At the r²SCAN+rVV10 level, single Sr atom on freestanding monolayer 1H-WS$_2$ with an O_S substitutional defect in the upper face (adsorption from the upper side, relaxed) (remark: the spin state depends on the k-mesh) shows a μ_Sr (Hirshfeld) of 0.47 μB and a total spin moment of the cell of 2 μB.